Simulation summary

Formula, Space group, Method, Result
RhPd2Pt, No. 194, r²SCAN, Rh-site μ_spin magnitude (incl. SOC) 1.03 Bohr magnetons; Pd-site μ_spin magnitude (incl. SOC) 0.39 Bohr magnetons
La3RhGa3Sn2, P-62m, r²SCAN, plasma frequency ω_p 2.80 eV; square root of the mean-square Fermi velocity 4.30 ×10⁵ m/s; ρλ 27.9 ×10⁻¹⁶ Ω m²; lowest Drude plasma frequency 2.39 eV; maximum plasma frequency 3.47 eV; resistivity–mean free path product along the best axis 17.0 ×10⁻¹⁶ Ω m²